DFT results

Compound & Symmetry & System & Method & Remark & Result \\
\hline
molybdenum (Mo) & Im-3m, cubic & interstitial N paired with Mg substituting for Mo, 108-site supercell & r2SCAN & not checked against measurements; the interaction reaches far, so further shells and periodic images may matter & binding energy E$_{b}$ in the most energetically favorable arrangement identified (positive values indicate attraction) 0.715 eV \\
copper (Cu) & Fm-3m, cubic & interstitial H paired with Rh substituting for Cu, 108-site supercell, 1.67 Å apart, sharing 3 host neighbours, H beside 3 Cu & RPBE on rescaled r2SCAN geometries & not checked against measurements & binding energy E$_{b}$ (positive values indicate an attractive interaction) 0.077 eV \\
ruthenium (Ru) & P6$_{3}$/mmc, hexagonal & pair of carbon and oxygen interstitials, 96-site supercell, 3.16 Å apart, sharing 1 host neighbour, C beside 6 Ru, O beside 4 Ru & r2SCAN & not checked against measurements; may not be converged with the cell's size & binding energy E$_{b}$ (positive values indicate an attractive interaction) -0.152 eV \\